Computed values

compound  space group  system  observed  functional  remark  result
Sc6InN7  R-3m  +0.75% uniaxial strain along [11-20]  -  DFT-PBE  doubtful: the gap is so narrow that the bands may be inverted  direction-averaged hole mass mh (harmonic mean) 0.389 m₀
HfWO5  Pmn21  (100) biaxial strain, ε∥ = +2%, ε⊥ = 0  -  DFT-PBE  -  direction-averaged hole mass mh (harmonic mean) 1.558 m₀; energy relative to the unstrained structure 11.92 meV per atom; mean in-plane stress σ∥ (positive = tensile) 6.620 GPa
Mg2SnSe3  Immm  on the lattice of Mg2SnS3  -  DFT-PBEsol  doubtful: the gap is so narrow that the bands may be inverted  direction-averaged hole mass mh (harmonic mean) 0.151 m₀
Cd5HgZn2Se8  P3m1  -  -  mBJ  -  direction-averaged hole mass mh (harmonic mean) 0.456 m₀
BaSrHfSnO6  F-43m  -  -  DFT (LDA)  doubtful  direction-averaged hole mass mh (harmonic mean) 1.149 m₀
LiFeHf2O6  Amm2  -  -  DFT-r2SCAN  not the ground state; doubtful  direction-averaged hole mass mh (harmonic mean) 1.891 m₀
Pb2ZrSnO6  P4mm  -3.6% [001] uniaxial strain, lateral dimensions fixed  -  DFT-PBE  -  direction-averaged hole mass mh (harmonic mean) 0.637 m₀
In2Al5As7  I-4m2  +1.5% (110) biaxial strain  -  DFT-PBEsol  -  direction-averaged hole mass mh (harmonic mean) 0.158 m₀; energy relative to the unstrained structure 3.164 meV per atom; mean in-plane stress σ∥ (positive = tensile) 1.380 GPa
Li2TaSbO6  R3  -  -  TPSS  -  direction-averaged hole mass mh (harmonic mean) 2.140 m₀
Sc4In3YN8  Pm  -  -  DFT (LDA)  -  direction-averaged hole mass mh (harmonic mean) 0.541 m₀
Na3As-type Na3Sb  -  -  -  rSCAN  -  direction-averaged hole mass mh (harmonic mean) 0.324 m₀
sphalerite (ZnS)  -  +1.6% (001) biaxial strain  unstrained ZnS (zincblende, F-43m): hole mass = 0.59 m_e (300 K)  DFT (LDA)  -  direction-averaged hole mass mh (harmonic mean) 0.342 m₀; energy relative to the unstrained structure 2.770 meV per atom
LiAgIn2Te4  I-4  -  -  r2SCAN+D3(BJ)  -  direction-averaged hole mass mh (harmonic mean) 0.303 m₀
H2SnMoO6  R-3  -  -  DFT-r2SCAN  doubtful  direction-averaged hole mass mh (harmonic mean) 1.187 m₀
In2NbSbO8  Cm  -  -  optB88-vdW  doubtful  direction-averaged hole mass mh (harmonic mean) 5.992 m₀
Ga2Al3P3As2  Cm  -4.5% biaxial strain in the (100) plane  -  DFT (LDA)  doubtful  direction-averaged hole mass mh (harmonic mean) 0.247 m₀